* (10-14) MgSc2O surface [R-3m], Sc termination above MgO: r²SCAN work function 3.3 eV
* (210) Rh5TiMg2B2 surface [P4/mbm], Mg termination above Mg and TiRh3: r²SCAN work function 4.0 eV
* (111) Ga5MgO8 surface [F-43m], half a plane of Ga termination above Ga and 3 O: r²SCAN work function 5.0 eV
* (11-21) alpha-SnPdYb surface, 2 Pd termination above 2 Yb: r²SCAN work function 3.6 eV
* (001) Sn2La4O surface [I4/mmm], La termination above Sn: r²SCAN work function 2.6 eV
* (001) CrV2Ge surface [P42/mmc], V2Ge termination above Cr: r²SCAN work function 4.4 eV
* (010) GaRu2Sc8 surface [Imm2], Sc2Ga termination above Sc: r²SCAN work function 3.7 eV
* (110) famatinite Cu3SbS4 surface [I-42m], S termination above 2 Cu: r²SCAN work function 5.6 eV